Compound	Space group	System	Theory	Remark	Result
CrMgO4	No. 63	Al incorporated on the Mg sublattice (AlMg)	HSE06 hybrid DFT	further charges may be stable	charge-state transition level (0/1+) referenced to the VBM 2.78 eV; charge-state transition level (0/1+) under the CBM 1.01 eV
BFe6Ge2 (0001) surface	No. 189	terminated by Fe3Ge2 over Fe3B	r2SCAN meta-GGA	-	electron work function 4.53 eV
double perovskite Ca3O6W	-	Ca self-interstitial (Ca_i)	r2SCAN with HSE06 band edges	further charges may be stable	ZPL energy for hole capture by the +1 charge state 3.70 eV; Franck–Condon shift for hole capture at charge +1 0.90 eV; mean energy of the phonons coupled to hole capture by a centre of charge +1 76 meV; lower bound to the Huang-Rhys S factor for hole capture at a centre in charge state +1 11.9; classical activation energy for non-radiative capture of a hole by the defect with charge +1 2.17 eV; PL peak position for radiative hole capture by the +1 charge state 2.80 eV
HfSiO4	I41/amd	La on Hf's site next to interstitial H	PBE0	-	Eb (La_Hf¹⁺ + H_i¹⁺ ⇌ (La_Hf–H_i)²⁺, isolated defects minus complex) 0.14 eV; Eb (La_Hf⁰ + H_i¹⁺ ⇌ (La_Hf–H_i)¹⁺, isolated defects minus complex) 0.27 eV; Eb (La_Hf¹⁻ + H_i¹⁺ ⇌ (La_Hf–H_i)⁰, isolated defects minus complex) 0.51 eV; Eb (La_Hf¹⁻ + H_i¹⁻ ⇌ (La_Hf–H_i)²⁻, isolated defects minus complex) -0.06 eV
Ba3OS2 (10-13) surface	No. 164	terminated by a half layer of O over Ba	r2SCAN+rVV10	-	surface energy per unit area 0.53 J/m2
RbZn2(BO3)Cl2	R32	Cl on O's site	HSE06 hybrid DFT	-	charge-state transition level (1−/1+) referenced to the VBM 4.00 eV; charge-state transition level (1−/1+) under the CBM 1.60 eV
CdMg14O16Zn (010) surface	No. 47	terminated by Mg3CdO4 over Mg4O4, from the bulk band edges	HSE06 hybrid DFT	-	E_vac − E_VBM 4.31 eV
Ba5O15ScTi4	No. 8	neutral Sc monovacancy (VSc), scandium-rich environment	r2SCAN meta-GGA	-	formation energy E_f 11.35 eV
Ag2Br8IrPb	No. 10	-	r2SCAN+rVV10	-	minimum Ir–Br interatomic distance 2.46 Å; minimum Ag–Br interatomic distance 2.74 Å; minimum Pb–Br interatomic distance 3.01 Å
ordered Mg0.75Cd0.25Te	No. 215	Ni incorporated on the Mg sublattice (NiMg)	HSE06 hybrid DFT	-	ZPL energy for hole capture by the -1 charge state 1.70 eV; Franck–Condon shift for hole capture at charge -1 0.21 eV; mean energy of the phonons coupled to hole capture by a centre of charge -1 23 meV; lower bound to the Huang-Rhys S factor for hole capture at a centre in charge state -1 9.0; classical activation energy for non-radiative capture of a hole by the defect with charge -1 2.65 eV; PL peak position for radiative hole capture by the -1 charge state 1.49 eV
SnVO4	Cmmm	(100) surface, ending in O over SnVO2	r2SCAN+U	-	m_loc of the uppermost V sites 0.80 Bohr magnetons
Pt3Si	C2/m	(001) surface, ending in 2 Pt over Pt	r2SCAN meta-GGA	-	electron work function 5.14 eV
HoLi3Sb2	No. 164	Zr incorporated on the Ho sublattice (ZrHo)	r2SCAN with HSE06 band edges	-	unpaired electron count excluding 4f shells at charge 0 1
InP	-	vacancy-mediated As diffusion on the P sublattice, 1- charge state	r2SCAN meta-GGA	-	three-dimensional migration energy 2.15 eV; highest transition-state energy among solute hops 1.95 eV
Ga4Pr9 (110) surface	No. 87	terminated by Pr over Pr and Ga	r2SCAN meta-GGA	-	electron work function 2.53 eV
wurtzite BeO	P63mc	C on O's site	HSE06 hybrid DFT	-	charge-state transition level (0/1+) referenced to the VBM 2.95 eV; charge-state transition level (0/1+) under the CBM 6.63 eV; charge-state transition level (1−/0) referenced to the VBM 4.24 eV; charge-state transition level (1−/0) under the CBM 5.34 eV; charge-state transition level (2−/1−) referenced to the VBM 5.01 eV; charge-state transition level (2−/1−) under the CBM 4.56 eV
monoclinic HfO2	No. 14	Ba–Li defect pair (Ba_Hf–Li_i)	HSE06 hybrid DFT	-	net spin moment at charge -1 0 Bohr magnetons
sapphire (Al2O3)	-	N–vacancy defect pair (NO–VAl)	HSE06 hybrid DFT	N_O–v_Al(+2) can rearrange into a lower defect; N_O–v_Al can rearrange into a lower defect	charge-state transition level (2+/4+) referenced to the VBM 1.15 eV; charge-state transition level (2+/4+) under the CBM 6.96 eV
12442-type As4Ca2F2Fe4K	-	neutral As monovacancy (VAs), Wyckoff 4e, x = 0, y = 0, z = 0.43, arsenic-rich growth conditions	r2SCAN meta-GGA	Another defect let the crystal relax to a form that is 2 meV per atom lower, so the crystal may be unstable, though in a metal so small a gain may come from the sampling of k-points	formation energy before geometry optimization 2.72 eV; change in net magnetic moment 0.0 Bohr magnetons
Mg3MoN4	Pmn21	-	r2SCAN with HSE06 band edges	only lower bounds	Fermi-level limit for hole doping measured upward from the top of the valence band 1.15 eV; n-type doping limit (E_CBM − EF) -0.02 eV
AlCa3Sb3 (101) surface	No. 62	terminated by a half layer of Ca2Sb2 over Ca, from the bulk band edges	r2SCAN+rVV10	-	E_vac − E_VBM 3.24 eV
AgGaTe3Zn	No. 8	Zn monovacancy (VZn), growth conditions most conducive to defect formation	r2SCAN+rVV10 with HSE06 band edges	further charges may be stable	formation energy for EF in the middle of the band gap 0.17 eV
ordered Cd0.2Zn0.8Se	No. 160	Se monovacancy (VSe), 3a (0, 0, 0.64)	HSE06 hybrid DFT	-	charge-state transition level (0/2+) referenced to the VBM 0.40 eV; charge-state transition level (0/2+) under the CBM 1.50 eV
Cl6Rb2W (20-1) surface	No. 12	terminated by RbCl3 over W, from the bulk band edges	HSE06 hybrid DFT	-	electron affinity χ 4.34 eV
C8H12MnN10O2 (010) surface	No. 9	terminated by H over H, H, H, 2 C, NH, N (out of ON2), C, C, H, N, ON (out of ON2), N, Mn and H	r2SCAN+rVV10	-	outward displacement of the outermost H atoms relative to the slab centre 0.12 Å
BiGe4Te5 (013) surface	No. 71	terminated by a half layer of Te over Ge	r2SCAN+rVV10	-	outward displacement of the outermost Te atoms relative to the slab centre 0.00 Å
α-Li2O (110) surface	-	terminated by Li2O over Li2O, from the bulk band edges	r2SCAN meta-GGA	-	E_vac − E_VBM 5.17 eV
Si	-	substitutional C (CSi), growth conditions most conducive to defect formation	r2SCAN with HSE06 band edges	-	formation energy for EF in the middle of the band gap 2.21 eV
Ga7Se10	No. 155	I incorporated on the Se sublattice (ISe), Wyckoff position 9d at (0.59, 0, 0)	r2SCAN+rVV10 with HSE06 band edges	further charges may be stable	emission linewidth at 300 K for hole capture by the -1 charge state 0.46 eV
Au2O7Se2	No. 32	Au monovacancy (VAu), host decomposition products as atomic reservoirs	r2SCAN+rVV10 with HSE06 band edges	further charges may be stable	defect formation energy at the valence band maximum (q = +1) 2.08 eV; defect formation energy at the valence band maximum (q = 0) 3.79 eV; defect formation energy at the valence band maximum (q = -1) 4.68 eV; defect formation energy at the valence band maximum (q = -2) 7.04 eV; defect formation energy at the valence band maximum (q = -3) 10.33 eV
BaMg4Sn2 (110) surface	No. 136	terminated by Ba2Sn2 over 2 Mg and, on the other side, terminated by 2 Mg over Mg2Sn	r2SCAN meta-GGA	-	averaged surface energy E_surf 0.67 J/m2; half the trace of the mean surface stress tensor (tensile positive) 0.3 N/m
MoS4Se2W2	No. 187	W monovacancy (VW), growth conditions most conducive to defect formation	r2SCAN+rVV10 with HSE06 band edges	further charges may be stable	formation energy for EF in the middle of the band gap 4.27 eV